Computed values

According to MACE-MPA-0+D3(BJ) (machine-learned potential), In2AlBAs4 (Amm2) (+2.25% biaxial strain in the (001) plane, other dimensions held) (remark: without LO-TO splitting) has a highest-frequency Γ mode without LO–TO splitting of 387 1/cm.